Simulation summary

transition-state theory on optB88-vdW//r²SCAN+rVV10 (no better than guessing on published processes) gives the initial uptake of tetrakis(tert-butoxo)hafnium with no inhibitor on TiSi2(001) (C54, bare) vs. HfO2 (amorphous, 6.7 OH/nm²) (precursor pressure at the surface 10 Pa) (remark: r2SCAN+rVV10 missed its lab check on sticking probabilities; first steps on ideal surfaces, not a film's selectivity; one patch of a glass that a learned potential made; the slab has a lower form; this approach missed its lab check on selectivity; uptake on TiSi2(001) may be too high) a log10 of the uptake rate on TiSi2(001) over that on HfO2 (150 °C) of 0.0, a log10 of the uptake rate on TiSi2(001) over that on HfO2 (250 °C) of 0.0 and a log10 of the uptake rate on TiSi2(001) over that on HfO2 (350 °C) of 0.0.